Ti2W3N5 in Cm
functional: r²SCANh
volume: 9.8 Å³/atom

TaPt27Au17B6 in P3m1
functional: DFT (LDA)
formation energy: -0.11 eV/atom

Ca2GaAlO5 in Pnma, (101) facet
functional: DFT-r2SCAN
surface energy: 1.44 J/m2

Li8Zn2As2Se3 in R-3m
functional: r²SCAN+rVV10
density: 3.62 g/cm³
energy above competing phases: 18 meV/atom
cohesive energy: 3.12 eV/atom

Sr16HgHf7O32 in P2/m
functional: DFT-r2SCAN
density: 6.53 g/cm³
energy above competing phases: 49 meV/atom
cohesive energy: 6.16 eV/atom

rhodium(IV) oxide in Pnma
functional: r²SCAN+rVV10
shear modulus: 76 GPa
Young's modulus: 191 GPa

B2TeF6 in P2_1
functional: r²SCAN+rVV10
volume: 16.7 Å³/atom

ZnAu2O4 in C2/m
functional: HSEsol
volume: 12.0 Å³/atom